First-principles data

Compound & Space group & System & Method & Result \\
\hline
(101)-oriented Hf$_2$NbIn surface & P4/mmm, no. 123 & outermost layer Hf, subsurface In and, on the other side, outermost layer Nb, subsurface Hf & r²SCAN & averaged surface energy E$_{surf}$ 1.98 J/m²; average isotropic surface stress (positive = tensile) 1.0 N/m \\
(10-11)-oriented Y$_5$Ge$_3$ surface & P6$_3$/mcm, no. 193 & outermost layer a half-occupied layer of Y, subsurface Ge & r²SCAN & surface energy per unit area 1.35 J/m² \\